First-principles data

r2SCAN ΔSCF on r2SCAN+rVV10 geometries predicts that a surface Zr atom (bonded to 6 O, and to F of the adsorbate; 1.6 Å below the adsorbate-free surface's top heavy atom) beside reacted CF3COOH (split into C2F3O2 (on Zr) and H (on O)) on hydroxylated monoclinic ZrO₂(1̄11) surface (4.5 bridging OH/nm²) (coverage 0.75 × 10¹⁴ cm⁻²) (remark: its lab check passed, but had no case like this; other products may be lower; less sure for a transition metal in a compound) has a binding energy offset of the zirconium 3d5/2 photoemission peak from the substrate's own peak of -0.25 eV, an initial-state component of the Zr 3d5/2 binding energy shift with respect to the substrate line of -0.37 eV and a ΔBE_final(Zr 3d5/2) vs. substrate peak of 0.12 eV.

r2SCAN ΔSCF on r2SCAN+rVV10 geometries predicts that a Zr atom (bonded to 4 Cl, and to 2 O of the surface) of intact adsorbed ZrCl4 on SiO₂ (amorphous, 4.1 surface OH per nm²) (coverage 0.69 × 10¹⁴ cm⁻²) (remark: not checked against measurements; one small patch, and a learned potential made the glass; the surface is metastable, as it has a lower form; less sure for a transition metal in a compound) has a ΔEB(Zr 3d5/2) relative to Zr bound to 4 Cl in ZrCl₄(g) of -1.17 eV, an initial-state contribution to the zirconium 3d5/2 chemical shift from zirconium with 4 bonded chlorine neighbours in ZrCl₄ vapour of -0.42 eV and a final-state term of ΔBE(Zr 3d5/2) vs. gas-phase ZrCl₄ (reference Zr bonded to 4 Cl) of -0.75 eV.